According to LAK on r2SCAN geometries, an O atom (bonded to 2 In, 1 Ga and 1 Zn; 3.43 Å from the defect) at an O vacancy holding two H (charge 0; as two H on metals; the missing O was bonded to 1 In, 1 Ga and 1 Zn; nearest metals Zn at 2.1 Å, In at 2.1 Å, Zn at 2.7 Å, Ga at 3.0 Å and Ga at 3.1 Å) in a-InGaZnO4 (cooling rate 3 K/ps) (remark: such values missed their lab check; a learned potential made the glass) has a quadrupole coupling C_Q of ¹⁷O of 2.12 MHz.